Simulation summary

Compound, Space group, System, Method, Remark, Result
cubic magnesium monoxide, Fm-3m, "Na_Mg-Li_Mg associate, lowest-energy configuration for each charge state", HSEsol, the supercell may bias an open shell's anisotropy; not checked against measurements, "lowest (most negative or least positive) strain derivative of the formation energy among defect orientations, (001) biaxial tension, charge state -1, Fermi level at the valence band maximum -97 meV/%; largest (most positive) strain derivative of the formation energy among defect orientations, (001) biaxial tension, charge state -1, Fermi level at the valence band maximum -77 meV/%; strain sensitivity of the defect formation energy under [110] uniaxial tensile stress, signed minimum over orientations (q = -1, Fermi level at VBM) -66 meV/%; max. dE_f/dε over orientations (uniaxial stress ∥ [110], tensile ε > 0, q = -1, E_F = E_VBM) -12 meV/%"
ordered Hf0.5Zr0.5O2, Pc, "Vac_O-W_Hf associate, polar orthorhombic phase, Hf and Zr in alternate (001) planes, charge +3, spin 1/2, on the O site with 2 Hf and 2 Zr at a mean 2.19 Å, about C1 symmetry, nucleus: Zr with 7 O at 2.03 to 2.32 Å, 3.4 Å from the atom with the most spin", r2SCAN on HSE06 geometries, hardly checked against measurements for such a metal; the isotropic part lacks core polarization; in a test radical the isotropic part was over 25% off the all-electron value, anisotropic component (A∥ − A_iso)/2 of the ⁹¹Zr hyperfine tensor -1.29 MHz
bilayer of a-HfO2 on top of a-Al2O3, -, Al atom (bonded to 3 O at 1.78 to 1.89 Å and 1 Hf at 3.10 Å; 1.4 Å from the defect's centre; at the interface) at an O vacancy (charge 0; 0.1 Å into the amorphous Al2O3 from the interface) in a stack, PBEsol ΔSCF on HSE06 geometries, atoms' shifts narrowly missed their lab check; one small model of the interface; a lower structure may be missing; the frozen core made Al's shifts 12% off in test molecules, "Al 2p CLS vs. the same atom with the defect absent -0.83 eV; Al 2p binding-energy shift excluding final-state screening, vs. the same atom with no defect -0.20 eV; screening part of the defect-induced Al 2p core-level shift (same atom, with vs. without the defect) -0.63 eV"
beta-Si3N4, P63/m, "Hf on Si's site next to a vacancy of N, charge -3, on the N site with 3 Si at 1.73 to 1.74 Å, atom: Hf with 3 N at 2.05 to 2.09 Å and 2 Si at 2.57 Å, part of the defect", r2SCAN ΔSCF, "such values missed their lab check, which had only other elements; the frozen core may make Hf's shifts 10 to 20% too large", Hf 4f core-level binding energy shift relative to substitutional Hf on the Si site in charge state 0 -3.69 eV; initial-state contribution to the Hf 4f core-level shift relative to substitutional Hf on the Si site in charge state 0 -3.14 eV; core-hole screening contribution to the Hf 4f binding-energy shift with respect to substitutional Hf_Si with charge 0 -0.55 eV
diffusion of the substitutional S–V_Al complex along the [1-10]-axis Σ3 (112) symmetric tilt grain boundary of NiAl (CsCl type), -, -, DFT-r2SCAN, "not checked against measurements; may depend on the cell's width; the defect's lowest form includes an antisite, and might come apart; a path might leave an antisite behind; a lower path may exist", "E_m along [1-10] 2.02 eV; E_m along [11-1] 2.19 eV; lowest-direction migration energy relative to bulk -0.30 eV; migration barrier in the easiest direction minus the bulk's, plus the segregation energy -0.97 eV"
H migration at Pt(111) (toward the bulk), -, "2.1 H atoms/nm², from the lowest-energy site within 2.15 Å below the surface to the lowest-energy site at a depth of 2.15–4.3 Å", r2SCAN+rVV10 on rescaled rev-vdW-DF2 geometries, "not checked against measurements; not the effective barrier, as the route passes a lower minimum that would trap the atom", "saddle-point energy relative to the initial site, ZPE not included 0.36 eV"
the reaction Si2H6* → SiH3SiH2* + H* on Ni-terminated δ-Ni2Si(100) (axes b < a < c) precovered with 2.9 CH2CHCH2 per nm², -, 1.05 nm² cell, rev-vdW-DF2, "this method missed its lab check on clean surfaces' barriers; the layer rearranges into a higher form than its reference, and a lower one may exist; an adsorbate has partly split", "E_a,rev (from separately adsorbed products) 0.30 eV"
"amorphous mixed oxide of indium, gallium and zinc in the atomic proportions 2:3:1", -, "O atom (bonded to 3 In and 1 Zn; 2.60 Å from the defect) at an O vacancy (charge +2; the missing O was bonded to 1 In, 2 Ga and 1 Zn; nearest metals In at 2.0 Å, Ga at 2.0 Å, Zn at 2.2 Å, Ga at 2.4 Å and Ga at 3.4 Å)", DFT-r2SCAN, such values missed their lab check; a learned potential made the glass; includes a lasting rearrangement of the glass, NQCC C_Q for ¹⁷O 3.46 MHz; quadrupole asymmetry parameter η 0.64
"polar orthorhombic HfO2 (Pca2₁) with N on 3.12% of anion sites, charge-compensated by vacancies on 1.56% of O sites", -, "epitaxial (001) film, in-plane biaxial strain of -2%, Hf32O61N2 supercell", DFT-r2SCAN, not checked against measurements, lattice parameter a 5.138 Å; lattice parameter b 4.931 Å; c lattice parameter 5.143 Å
amorphous phase of TiSi2O6, -, "reaction Si-O + NH3 → Si-NH2 + H-O of one molecule with one Si-O bond, at one 1.66 Å bond of the attacked SiO4 unit, selected for low transition-state energy, the leaving O bridging 1 Si and 1 Ti at an angle of 142°", PBE0-D3(BJ) on r2SCAN+rVV10 geometries, the same calculation in r2SCAN+rVV10 missed its lab check on reaction energies; a learned potential made the glass; other bonds change too; the search is unsure in glasses with a metal; counted from a lower form of the glass, E(product) − E(empty glass) − E(free molecule) -0.17 eV
wurtzite GaN, P63mc, "interstitial Fe, net spin 5 μB at charge +3 and 4 μB at charge +2", DD-r2SCAN, -, offset ΔQ of the potential energy curve minima for charge states +3 and +2 1.80 amu^½ Å; maximum ionic displacement between the +3 and +2 charge states 0.16 Å
amorphous gallium zinc oxide with an atomic Ga:Zn ratio of 1:5, -, H on metal at an O vacancy holding one H (charge -1; with two electrons trapped on metals), HSE06 on r2SCAN geometries, "such values missed their lab check, which had only other elements; a learned potential made the glass; some sites may ionize in a larger cell; some sites aren't minima in HSE06; most sites are probably less stable than at charge +1", "magnitude of the ²H NQCC C_Q, 25-site average 0.056 MHz; smallest ²H NMR quadrupolar coupling magnitude C_Q in a set of 25 sites 0.031 MHz; upper end of the range of ²H C_Q magnitudes at 25 sites 0.098 MHz; standard deviation (1σ) of the magnitude of the ²H quadrupolar coupling constant C_Q over 25 sites 0.017 MHz; site-averaged ²H quadrupolar coupling magnitude abs(C_Q) over 5 sites bonded to 1 Ga and 1 Zn 0.072 MHz; size of the quadrupole coupling C_Q of ²H, mean over the 12 sites where it's bonded to 2 Zn 0.057 MHz"
first transition state in the aqueous oxidation of the Si-C bond of Si(OSiH3)(OH)2-CH3 (a cluster model of a low-k organosilicate) by H2SO5, -, "3 further explicit waters, etchant at 1 mol/L, its parts already together, multistep oxidation; at this point: Si-O forms and H transfer", B3LYP-D4/C-PCM, -, Si-C bond distance (bond to the leaving group) 1.857 Å; imaginary frequency magnitude 443 cm⁻¹; incipient Si–O bond length 2.027 Å; angle between the incoming and leaving groups at the reaction center 85 °
wurtzite zinc monoxide, P6_3mc, "Na_Zn-Li_Zn associate, charge -1, spin 1/2, about C1 symmetry, nucleus: Zn with 4 O at 1.94 to 2.01 Å, 2.01 Å from the atom with the most spin", DFT-HSE06, the isotropic part lacks core polarization, ⁶⁷Zn principal hyperfine coupling constant (smallest in magnitude) -13.7 MHz; intermediate-magnitude principal value of the ⁶⁷Zn hyperfine tensor -18.3 MHz; largest-magnitude principal value of the ⁶⁷Zn hyperfine tensor -21.0 MHz
gaseous CoCp(CO)(NMe3), -, name: carbonyl(cyclopentadienyl)(trimethylamine)cobalt, ωB97M-V without VV10//ωB97X-D3(BJ), a ground state's spin is unsure, net dipole moment 4.52 D
corundum (aluminum(III) oxide), -, "N_O-Mg_Al associate, defect charge +2, C1 point symmetry", PBEsol at r2SCAN's lattice, -, ⟨d(N–O)⟩ over 2 O neighbors of the defect N 1.483 Å; shortest Mg–O bond length at the defect 1.866 Å
cubic carbon, Fd-3m, "O_C-O_C associate, charge -1, spin 1/2, about Cs symmetry, nucleus: C with 4 C at 1.48 to 1.55 Å, 1.48 Å from the atom with the most spin, mean of 2 alike", PBEsol on HSE06 geometries, -, ¹³C Fermi contact term a -13.5 MHz; b(¹³C) (where A∥ = a + 2b) 1.01 MHz; net unpaired spin inside the atomic Voronoi polyhedron 0.003 electrons
aqueous cleavage of the Si-H bond of Si(OSiH3)2(SiH3)-H (a cluster model of silicon's native oxide) by F⁻ with NH4⁺, -, "3 additional explicit water molecules, 1 M preassociated etchant, associative pathway", ωB97M-V/SMD//B3LYP-D4, this method missed its lab check, "ΔG_RC relative to isolated reactants (T = 25 °C) 19.3 kJ mol⁻¹; free energy of the Si–F bond-forming transition state TS1 relative to the isolated reactants at 25 °C 39.2 kJ mol⁻¹; Gibbs energy of the addition intermediate at 25 °C measured from the isolated reactants 22.5 kJ mol⁻¹; Gibbs energy of the second transition state relative to the separated reactants (Si-N forms, Si-H breaks and H transfer, 25 °C) 63.0 kJ/mol; ΔG of the product complex vs. separated reactants (25 °C) -67.4 kJ mol⁻¹"
gaseous GeH2(CH3)2, -, -, ωB97X-D3(BJ), -, net dipole moment 0.74 D
"two GaSe-type In2SSe layers, S-In-In-Se (from the bottom) on Se-In-In-S (from the bottom), AbbA BaaB stacked", -, "stacking written from the bottom layer up, anion sites capitalized", HSE06 on r2SCAN+rVV10 geometries, not checked against measurements, calculated energy band gap 2.12 eV
"freestanding ZrO2 membrane with (112) faces and 8 cation layers, derived from the tetragonal P42/nmc polymorph", -, "reference cell for hkl: 3.6 × 3.6 × 5.2 Å, O → NH substitutions per face: 1 per 37 Å²", one-shot HSE06 on r2SCAN+rVV10 orbitals and geometries, not checked against measurements; the bare film is only metastable, "reaction energy relative to the bare film per O replaced by NH, with NH3 consumed and H2O released (negative if favorable) 0.874 eV"
Mo replacing Al at the Σ11(113)[1-10] symmetric tilt GB of L1_2-Al3Sc, -, areal solute density 1/1.11 nm⁻², DFT-r2SCAN, not checked against measurements, "solute-induced change in the work of separation per solute atom in the Rice-Wang model, lowest-energy site on either fracture surface (negative = embrittling) 0.31 eV; ΔW_sep (solute at its lowest-energy fracture-surface site) 0.04 J/m2; free-surface segregation energy ΔE_seg^FS in Al3Sc, relative to the solute on a substitutional bulk site, for the most stable site on either fracture surface (negative = segregation favored) 0.17 eV"
antipolar orthorhombic (Pbca) Hf0.5Zr0.5O2 with Sc on 3.12% of the cation sites and H on 1.56% of the anion sites, -, "stress-free, one quasi-random Zr16Hf15ScO63H cell", r2SCAN+rVV10, -, "ECN of Sc 6.7; d_mean(Sc), bond length 2.150 Å; ECN of Hf 6.9; d_mean(Hf), bond length 2.135 Å; ECN of Zr 6.8; d_mean(Zr), bond length 2.145 Å"
"the aqueous conversion of [Bi(CH3N5)2(OH)2(H2O)]⁺ (roughly square pyramidal, singlet, ligand bound by 2 ring N, protonated at ring N ×2) to [Bi(CH2N5)(CH3N5)(OH)(H2O)3]⁺ (octahedral, singlet, ligand bound by 2 ring N, protonated at ring N)", -, "balanced by liquid water; ligand, in any protonation state: 5-aminotetrazolate", ωB97M-V/SMD//B3LYP-D4 with no outer waters, not checked against measurements, standard Gibbs free energy change at 25 °C 10.1 kJ mol⁻¹
the gas-phase reaction Cr(CO)5(NH3) → Cr(CO)5 + NH3, -, -, a collision-limit estimate on ωB97M(2)//PBE0-D3(BJ), not checked against measurements, "maximum possible log10 k∞ at 200 °C, k∞ in s⁻¹ 2.6; maximum possible log10 k∞ at 300 °C, k∞ in s⁻¹ 5.2; maximum possible log10 k∞ at 400 °C, k∞ in s⁻¹ 6.9"
wurtzite aluminium nitride, -, "Sr_Al, charge +2, spin 3/2, about Cs symmetry, nucleus: Al with 4 N at 1.84 to 1.91 Å, 1.91 Å from the atom with the most spin, mean of 4 alike", DD-PBE0 on HSE06 geometries, the ground state is unsure; the isotropic part lacks core polarization, isotropic hyperfine parameter a for ²⁷Al -8.98 MHz; b(²⁷Al) = (A_∥ − A_iso)/2 0.27 MHz
"HfS2, P-3m1 phase, with 5.56% of S replaced by N (1.7 × 10^21 cm^-3)", -, "layered bulk, neutral dopants in a periodic supercell, undoped r2SCAN+rVV10 lattice parameters, without SOC", r2SCAN on r2SCAN+rVV10 geometries, not checked against measurements, E_V − E_F 0.226 eV; depth of E_F below the CB edge 1.878 eV
gaseous XeF4, -, name: xenon tetrafluoride, G0W0@ωB97X-D3(BJ)//ωB97X-D3(BJ), not checked against measurements, "binding energy of occupied level 2, counted from the highest, with levels of like energy grouped 13.3 eV; binding energy of occupied level 3, counted from the highest, with levels of like energy grouped 14.9 eV; binding energy of occupied level 4, counted from the highest, with levels of like energy grouped 15.5 eV; binding energy of occupied level 5, counted from the highest, with levels of like energy grouped 16.0 eV; binding energy of occupied level 6, counted from the highest, with levels of like energy grouped 16.5 eV; binding energy of occupied level 7, counted from the highest, with levels of like energy grouped 18.3 eV"
YAG (Y3Al5O12), Ia-3d, Re on Y's site, DFT-HSE06, "spin-orbit coupling matters here, and is left out; less sure for a partly filled d or f shell; the host's gap may be too narrow", ε(0/-) − E_v 4.82 eV; E_c − ε(0/-) 1.47 eV; ε(-/2-) − E_v 5.78 eV; E_c − ε(-/2-) 0.50 eV
interstitial B at the coincidence interface of Si-terminated NiSi2(111) with O-terminated α-quartz SiO2(0001), -, "area per solute 0.88 nm², supercell with 7:4 surface cells, rotation angle 19.1°, in-plane strains in SiO2 of 2.4% and 2.4%", DFT-r2SCAN, "this method missed its lab check; an idealized interface, with no sites tried inside the SiO2; the partner has distorted; may depend strongly on the coverage; the conductor would break within itself first; the bare oxygen-rich face may have a lower form", "Rice-Wang strengthening energy per solute atom (positive = strengthening, negative = embrittling), solute remaining on the NiSi2 surface -0.77 eV; areal change in work of separation caused by the solute (negative if embrittling), solute on the NiSi2 fracture surface -0.14 J/m2"
gaseous CoCp(PF3), -, name: (cyclopentadienyl)(trifluorophosphine)cobalt, G0W0@ωB97X-D3(BJ)//ωB97X-D3(BJ), not checked against measurements, "binding energy of occupied level 19, counted from the highest, with levels of like energy grouped 14.1 eV; binding energy of occupied level 20, counted from the highest, with levels of like energy grouped 15.7 eV; binding energy of occupied level 21, counted from the highest, with levels of like energy grouped 16.1 eV; binding energy of occupied level 22, counted from the highest, with levels of like energy grouped 17.3 eV; binding energy of occupied level 23, counted from the highest, with levels of like energy grouped 17.5 eV; binding energy of occupied level 24, counted from the highest, with levels of like energy grouped 18.0 eV"
clean Cu(100) surface after uptake of 1.0 S atoms/nm², -, surface area of 1.01 nm² per cell, r2SCAN+rVV10, -, number of broken back bonds per cell 0